{"formula": "Fe2P-type palladium silicide", "xc": "HSE06", "remark": "not checked against measurements", "total Fermi surface area, summed over both spins [Å⁻²]": 16.1, "mean Fermi velocity v_F [×10⁵ m/s]": 9.11, "density of states at the Fermi level [states/(eV atom)]": 0.160}
{"formula": "half-Heusler PdMgSb", "xc": "TASK", "remark": "not checked against measurements", "total Fermi surface area, summed over both spins [Å⁻²]": 26.7, "mean Fermi velocity v_F [×10⁵ m/s]": 9.65, "density of states at the Fermi level [states/(eV atom)]": 0.382}
{"formula": "Ni3Sb", "sg": "Pmmn", "case": "with the a axis shorter than b", "xc": "HSE06", "remark": "not checked against measurements; this method has a lower state, which isn't used", "total Fermi surface area, summed over both spins [Å⁻²]": 36.1, "mean Fermi velocity v_F [×10⁵ m/s]": 6.84, "density of states at the Fermi level [states/(eV atom)]": 0.458}
{"formula": "Cu2As", "sg": "#129", "xc": "TASK", "remark": "not checked against measurements", "total Fermi surface area, summed over both spins [Å⁻²]": 29.2, "mean Fermi velocity v_F [×10⁵ m/s]": 8.67, "density of states at the Fermi level [states/(eV atom)]": 0.306}
{"formula": "CdAu3", "sg": "#221", "xc": "r²SCAN", "remark": "not checked against measurements", "total Fermi surface area, summed over both spins [Å⁻²]": 34.7, "mean Fermi velocity v_F [×10⁵ m/s]": 13.7, "density of states at the Fermi level [states/(eV atom)]": 0.284}
{"formula": "L12 Ag3Mg", "sg": "#221", "xc": "RPBE", "remark": "not checked against measurements", "total Fermi surface area, summed over both spins [Å⁻²]": 34.3, "mean Fermi velocity v_F [×10⁵ m/s]": 13.3, "density of states at the Fermi level [states/(eV atom)]": 0.304}
{"formula": "Mo3Al8", "sg": "#12", "xc": "RPBE", "remark": "not checked against measurements; it has a gap in HSE06, so may be no metal", "total Fermi surface area, summed over both spins [Å⁻²]": 0.699, "mean Fermi velocity v_F [×10⁵ m/s]": 2.27, "density of states at the Fermi level [states/(eV atom)]": 0.0373}
{"formula": "D022 Ni3Ta", "sg": "#139", "xc": "LAK", "remark": "not checked against measurements", "total Fermi surface area, summed over both spins [Å⁻²]": 22.5, "mean Fermi velocity v_F [×10⁵ m/s]": 5.16, "density of states at the Fermi level [states/(eV atom)]": 0.355}